[GGA-PBEsol] MnFeNi6 (P4/mmm), -2.25% biaxial strain in the (110) plane (remark: doubtful): energy relative to the unstrained cell = 15.34 meV/atom
[GFN1-xTB (tight binding)] 2H-WSSe, +1.8% shear strain between [0001] and [11-20]: energy relative to the unstrained cell = 0.270 meV/atom, shear stress = 0.266 GPa
[GGA-PBEsol] Pb3Sn2S2Se3 (R3m), -3% biaxial strain in the (001) plane: energy relative to the unstrained cell = 11.78 meV/atom, mean in-plane stress, positive in tension = -2.395 GPa
[MACE-MPA-0 (machine-learned potential)] Ba2IrO4 (I4/mmm), +1.5% uniaxial strain along [100]: energy relative to the unstrained cell = 0.987 meV/atom, uniaxial stress, positive in tension = 1.288 GPa
[SevenNet-0 (machine-learned potential)] HfZrGe2O8 (I-4), -2.25% biaxial strain in the (001) plane: energy relative to the unstrained cell = 14.43 meV/atom, mean in-plane stress, positive in tension = -9.814 GPa
[PET-OMat-S+D3(BJ) (machine-learned potential)] Ag2TaNbO6 (R3), -1% biaxial strain in the (0001) plane: energy relative to the unstrained cell = 1.825 meV/atom, mean in-plane stress, positive in tension = -2.395 GPa
[GGA-PBE] ordered Cd0.5Zn0.5S (P-4m2), -3% biaxial strain in the (001) plane: energy relative to the unstrained cell = 9.237 meV/atom, mean in-plane stress, positive in tension = -2.086 GPa
[MACE-MPA-0+D3(BJ) (machine-learned potential)] Li2TaNbO6 (R-3), +1.5% uniaxial strain along [0001]: energy relative to the unstrained cell = 1.478 meV/atom, uniaxial stress, positive in tension = 2.952 GPa
[PET-OMat-S (machine-learned potential)] WIrO4 (Cmmm), -2.4% uniaxial strain along [010], other dimensions held (remark: doubtful: it relaxed to a cell whose proportions differ from the given one's by over 8%): energy relative to the unstrained cell = 9.996 meV/atom, uniaxial stress, positive in tension = -11.84 GPa
[rigid-ion Morse (force field)] brookite TiO2, -4.5% biaxial strain in the (001) plane: energy relative to the unstrained cell = 57.27 meV/atom, mean in-plane stress, positive in tension = -19.68 GPa
[GFN1-xTB (tight binding)] Co3NiSi8 (I4/mmm), -1% biaxial strain in the (001) plane: energy relative to the unstrained cell = 1.396 meV/atom, mean in-plane stress, positive in tension = -1.430 GPa
[PET-OMAD-S (machine-learned potential)] InGa2Al2As5 (Cm), +1% biaxial strain in the (001) plane: energy relative to the unstrained cell = 1.597 meV/atom, mean in-plane stress, positive in tension = 1.052 GPa